Task: estimate the LAK on r2SCAN geometries result for a Ga atom (bonded to 4 O; 3.79 Å from the defect) at an O vacancy holding one H (charge -1; as H on metal; the missing O was bonded to 3 Ga; nearest metals Ga at 1.4 Å, Ga at 1.7 Å, Ga at 2.1 Å, Ga at 3.1 Å and Ga at 3.5 Å) in Ga2O3 in the amorphous state (remark: such values missed their lab check; a learned potential made the glass; metals trap two of the electrons).
Answer: C_Q(⁷¹Ga) 14.3 MHz

Task: estimate the LAK on r2SCAN geometries result for a Ga atom (with a share of the trapped electrons; neighbours O at 1.89, 1.91 and 1.97 Å; nearest metal Ga at 2.53 Å; 3.12 Å from the defect) at an O vacancy holding one H (charge -1; as H on metal; the missing O was bonded to 2 Ga and 1 Zn; nearest metals Ga at 1.8 Å, Ga at 1.9 Å, Ga at 3.1 Å, Ga at 3.1 Å and Zn at 3.3 Å) in amorphous Ga-Zn oxide (Ga:Zn = 2:1) (remark: such values missed their lab check; a learned potential made the glass; metals trap two of the electrons).
Answer: C_Q(⁷¹Ga) -21.2 MHz and EFG tensor asymmetry 0.30

Task: estimate the HSE06 on r2SCAN geometries result for a Ga atom (bonded to 5 O; 3.07 Å from the defect) at an O vacancy (charge 0; the missing O was bonded to 3 Ga; nearest metals Ga at 1.5 Å, Ga at 1.6 Å, Ga at 2.8 Å, Ga at 3.1 Å and Ga at 3.7 Å) in non-crystalline Ga-Zn oxide of metal composition Ga:Zn = 5:1 (remark: such values missed their lab check; a learned potential made the glass).
Answer: C_Q(⁷¹Ga) 12.7 MHz

Task: estimate the HSE06 on r2SCAN geometries result for a Ga atom (bonded to 4 O; 2.73 Å from the defect) at an O vacancy holding one H (charge -1; as H on metal; the missing O was bonded to 3 Ga; nearest metals Ga at 1.6 Å, Ga at 1.7 Å, Ga at 2.1 Å, Ga at 3.4 Å and Ga at 3.5 Å) in In-Ga-Zn oxide (amorphous, 1:4:1 metal atomic ratio) (remark: such values missed their lab check; a learned potential made the glass; metals trap two of the electrons, and in HSE06 such forms are almost never as stable as charge +1).
Answer: C_Q(⁷¹Ga) 15.7 MHz

Q: What does DFT-r2SCAN give for a Ga atom (bonded to 5 O at 1.87 to 2.12 Å) in non-crystalline In-Ga oxide of metal composition In:Ga = 1:5 (defect-free, quenched sample 7) (remark: such values missed their lab check; a learned potential made the glass)?
A: The C_Q(⁷¹Ga) is 23.1 MHz and the EFG tensor asymmetry is 0.53.

Task: estimate the DFT-r2SCAN result for a Ga atom (bonded to 4 O; 3.83 Å from the defect) at an O vacancy (charge 0; the missing O was bonded to 1 In and 2 Ga; nearest metals Ga at 1.7 Å, In at 1.8 Å, Ga at 2.4 Å, Ga at 3.4 Å and Ga at 3.4 Å) in non-crystalline In-Ga oxide of metal composition In:Ga = 1:2 (remark: such values missed their lab check; a learned potential made the glass; it may ionize in a larger cell).
Answer: C_Q(⁷¹Ga) 15.8 MHz and EFG tensor asymmetry 0.81

Q: What does HSE06 on r2SCAN geometries give for a Ga atom (bonded to 4 O; 3.10 Å from the defect) at interstitial H (charge +1; as a hydroxyl; nearest metals Ga at 2.5 Å, In at 2.7 Å, In at 2.9 Å, Zn at 3.1 Å and Ga at 3.1 Å) in In-Ga-Zn oxide (amorphous, 2:3:1 metal atomic ratio) (remark: such values missed their lab check; a learned potential made the glass)?
A: The C_Q(⁷¹Ga) is -10.7 MHz.

Task: estimate the LAK on r2SCAN geometries result for a Ga atom (bonded to 4 O; 3.52 Å from the defect) at an O vacancy (charge +2; the missing O was bonded to 2 Ga and 1 Zn; nearest metals Zn at 2.5 Å, Ga at 2.9 Å, Ga at 2.9 Å, Zn at 2.9 Å and Ga at 3.1 Å) in non-crystalline Ga-Zn oxide of metal composition Ga:Zn = 1:1 (remark: such values missed their lab check; a learned potential made the glass; includes a lasting rearrangement of the glass).
Answer: C_Q(⁷¹Ga) 23.7 MHz

Task: estimate the DFT-r2SCAN result for a Ga atom (bonded to 4 O at 1.78 to 1.87 Å) in In-Ga-Zn oxide (amorphous, 1:2:1 metal atomic ratio) (defect-free, quenched sample 5) (remark: such values missed their lab check; a learned potential made the glass).
Answer: C_Q(⁷¹Ga) 19.0 MHz and EFG tensor asymmetry 0.86